Computed values

MACE-MPA-0 (machine-learned potential) gives Cu₄Sb (I4/m, #87) a volume of 14.2 Å³ per atom.

PBEsol gives AcSCl (F-43m, #216) (-1% biaxial strain in the (111) plane) a lowest optical phonon at the zone centre (negative if imaginary) of 158.1 cm⁻¹, a mean electronic relative permittivity of 4.884, a long-wavelength refractive index (mean over directions) of 2.210 and a birefringence (extraordinary less ordinary index) of 0.002.

OFR2 predicts that MgTiIrPt (I-4m2, #119) has a formation energy of -0.84 eV per atom.

LDA predicts that Hf₂Zr₄Ga₃O₃ (P1, #1) (remark: doubtful: it includes the strain energy of another functional's geometry) has an energy of mixing from Hf2GaO and Zr2GaO in the R3m structure of 0.729 meV/atom.

SCAN+rVV10 predicts that AuSH (P-1, #2) has a volume of 19.0 Å³ per atom.

r²SCAN gives MgCuSi (P4/nmm, #129) a volume of 15.6 Å³ per atom.

PBEsol gives AgInGeTe2S2 (C2) (remark: doubtful) a static dielectric constant of 13.0.

MACE-MPA-0 (machine-learned potential) predicts that TaNbV2N4 (Pmm2) has a bulk modulus of 321 GPa.

HLE17 predicts that MgGaAlSeSTe2 (P1) (+1% biaxial strain in the (010) plane) has a calculated smallest direct gap of 2.282 eV.

PET-OMAD-S+D3(BJ) (machine-learned potential) gives ordered SiSe₁.₅S₀.₅ (C2, #5) (remark: doubtful: it relaxed to a cell whose proportions differ from the given one's by over 8%) a transverse speed of sound in a polycrystal of 2.227 km/s and an elastic Debye temperature of 259.9 K.

PBEsol gives KNa₂Au₃C₆ (C2/m, #12) a formation energy of 0.31 eV per atom.

MS2 gives Cs₂CaI₄ (I4/mmm, #139) a hole mass (harmonic mean over directions) of 1.896 m_e.

HSE06 predicts that W₂CrSe₄Te₂ (P3m1, #156) (-1.2% uniaxial strain along [0001]) (remark: not the ground state; doubtful) has a calculated band gap of 1.19 eV.

OFR2 gives Y₂RuSi (P4/mmm, #123) a volume of 20.3 Å³ per atom.

PBEsol gives FeGaGe (F-43m, #216) a volume of 14.6 Å³ per atom.

r²SCAN gives MgZr₂N (R3m, #160) a formation energy of -0.97 eV per atom.